Relaxed structures from a DFT study of the reaction CoCl2* → CoCl* + Cl* on Si-terminated CoSi2(111) precovered with 3.6 N(CH3)2 per nm²

They can include metastable forms and reference structures, such as a clean host or a free molecule. Learned potentials proposed many of the starting structures, and made any amorphous part.

A slab (C8Co36H24N4Si72), relaxed in rev-vdW-DF2 with the first 54 atoms held:
144
Lattice="11.3475 0 0 -5.6737 9.8272 0 0 0 27.5" pbc="T T F"
Si 0 2.184 6
Si 3.783 2.184 6
Si 7.565 2.184 6
Si -1.891 5.46 6
Si 1.891 5.46 6
Si 5.674 5.46 6
Si -3.782 8.735 6
Si 0 8.735 6
Si 3.783 8.735 6
Co 1.891 1.092 6.772
Co 5.674 1.092 6.772
Co 9.456 1.092 6.772
Co 0 4.368 6.772
Co 3.783 4.368 6.772
Co 7.565 4.368 6.772
Co -1.891 7.643 6.772
Co 1.891 7.643 6.772
Co 5.674 7.643 6.772
Si 0 0 7.544
Si 3.783 0 7.544
Si 7.565 0 7.544
Si -1.891 3.276 7.544
Si 1.891 3.276 7.544
Si 5.674 3.276 7.544
Si -3.783 6.552 7.544
Si 0 6.552 7.544
Si 3.783 6.552 7.544
Si 1.891 1.092 9.088
Si 5.674 1.092 9.088
Si 9.456 1.092 9.088
Si 0 4.368 9.088
Si 3.783 4.368 9.088
Si 7.565 4.368 9.088
Si -1.891 7.643 9.088
Si 1.891 7.643 9.088
Si 5.674 7.643 9.088
Co 0 0 9.861
Co 3.783 0 9.861
Co 7.565 0 9.861
Co -1.891 3.276 9.861
Co 1.891 3.276 9.861
Co 5.674 3.276 9.861
Co -3.783 6.552 9.861
Co 0 6.552 9.861
Co 3.783 6.552 9.861
Si 0 2.184 10.633
Si 3.783 2.184 10.633
Si 7.565 2.184 10.633
Si -1.891 5.46 10.633
Si 1.891 5.46 10.633
Si 5.674 5.46 10.633
Si -3.782 8.735 10.633
Si 0 8.735 10.633
Si 3.783 8.735 10.633
Si 7.608 0.012 12.197
Si -1.868 3.262 12.177
Si 1.9 3.259 12.18
Si 5.719 3.286 12.198
Si -3.762 6.539 12.182
Si 0.006 6.537 12.18
Si 3.828 6.564 12.2
Si -5.653 9.813 12.181
Si -1.889 9.809 12.173
Co 0.005 2.16 12.942
Co 3.804 2.178 12.915
Co -1.887 5.434 12.941
Co 1.916 5.457 12.906
Co 0.019 8.729 12.915
Co 7.612 2.198 12.985
Co 5.713 5.47 12.987
Co -3.784 8.708 12.956
Co 3.821 8.747 12.987
Si 5.691 1.087 13.634
Si 1.911 1.076 13.662
Si 0.014 4.355 13.663
Si 3.802 4.363 13.66
Si -1.879 7.634 13.666
Si 1.907 7.643 13.663
Si 9.48 1.097 13.791
Si 7.585 4.377 13.79
Si 5.69 7.647 13.799
Si 0.052 2.162 15.231
Si 3.784 2.171 15.224
Si -1.85 5.451 15.23
Si 1.889 5.468 15.189
Si -0.022 8.756 15.226
Si 7.649 2.228 15.291
Si 5.741 5.494 15.297
Si -3.741 8.718 15.263
Si 3.847 8.769 15.298
Co 5.716 1.133 15.892
Co 3.797 4.394 15.946
Co 1.927 1.072 15.951
Co 0.026 4.358 15.958
Co -1.869 7.641 15.954
Co 1.904 7.67 15.952
Co 9.485 1.139 16.196
Co 7.588 4.418 16.196
Co 5.672 7.676 16.202
Si 1.926 3.293 16.598
Si 5.614 3.27 16.558
Si 3.7 6.535 16.582
Si 0.037 6.561 16.601
Si 1.836 9.825 16.557
Si 0.08 0.036 16.697
Si -1.817 3.321 16.69
Si -3.716 6.603 16.707
Si 3.833 0.022 16.797
N 10.447 0.617 18.116
N 8.562 3.897 18.117
N 6.61 7.139 18.117
H 7.485 2.084 18.37
H 0.222 2.406 18.393
H 5.569 5.299 18.35
H -1.681 5.696 18.39
H 3.69 8.634 18.377
H -3.685 8.966 18.442
N 4.098 0.184 18.537
H 3.014 1.974 18.729
H -0.489 8.219 18.721
C 7.786 2.967 18.948
C 5.852 6.183 18.934
C 3.98 9.527 18.945
C -0.295 1.639 18.984
C -2.188 4.924 18.983
C -4.173 8.165 19.006
C -0.636 9.173 19.25
H 8.738 0.203 19.298
C 3.787 1.399 19.259
H 6.879 3.466 19.327
H 4.934 6.659 19.317
H 4.676 2.055 19.377
H 0.36 9.658 19.354
H -1.069 2.121 19.599
H -2.966 5.398 19.6
H 6.384 8.591 19.64
H 0.44 1.172 19.665
H -1.445 4.467 19.662
H -3.413 7.714 19.673
H 8.379 2.64 19.821
H 6.451 5.861 19.805
H 4.555 9.214 19.836
H 3.413 1.157 20.273
H -1.011 8.957 20.269
